Formula	Symmetry	Method	Remark	Result
BaTeI	Immm	DFT-PBEsol	without LO-TO splitting	top zone-centre optical mode 180 1/cm
Cs₂NaAlH₆	Fm-3m	DFT (LDA)	-	static k value 8.8